First-principles data

## (100) surface of HfF4, reaction Hf(dmae)* + F* + Hdmae(g) → Hf(dmae)2* + HF(g) (dmae = 2-dimethylaminoethoxide) at a top Hf atom (originally bonded to 6 F), simulation cell with a 1.52 nm² cross-section parallel to the surface
RPBE//r²SCAN+rVV10 results
remark: not checked against measurements; a state may be metastable
reaction energy of the ligand's uptake: 1.17 eV

## 5-coordinate surface site on α-AlF3(01-12), reaction Al(acnac)2* + F* + Hacnac(g) → Al(acnac)3* + HF(g) (acnac = 4-iminopent-2-en-2-olate) at a top Al atom (originally bonded to 5 F), simulation cell with a 1.92 nm² cross-section parallel to the surface
r²SCAN+rVV10 results
remark: not checked against measurements; a state may be metastable
reaction energy of the ligand's uptake: 1.41 eV

## fluorinated (-111) surface of monoclinic ZrO2 with 18.0 F atoms per nm², reaction ZrH3* + F* + H2(g) → ZrH4* + HF(g) at a top Zr atom (originally bonded to 6 F; already out on the surface, 6.4 Å from its lattice site), 1.33 nm² cell of a rebuilt version of the surface
ωB97M-V//r²SCAN+rVV10 results
remark: not checked against measurements; includes a rearrangement of the surface; the surface has many rebuilt forms, and lower ones may exist; the surface is metastable, as it has a lower form
reaction energy of the ligand's uptake: 1.98 eV